DFT results

When the ScZr3Cu4 (1 1 0) surface (P4/mmm, #123) (slab thickness = 11.3 Å) is calculated with PBEsol, the density of states N(E) averaged over approximately E_F ± 0.2 eV is 1.193 states/eV per atom.